First-principles data

r²SCAN+D3(BJ) gives Al1 As2 B1 (Pmm2, #25) a V/N of 22 Å^3/atom. PBEsol gives Ca1 Fe1 O6 Si2 (C2/c, #15) (ferromagnetic order) a formation energy from the elements of -2.6 eV per atom. Measurements on Ca1 Fe1 O6 Si2 (clinohedenbergite, C2/c) find a formation enthalpy of -2839 kJ/mol (298 K, assessed, adjusted to phase-equilibrium data).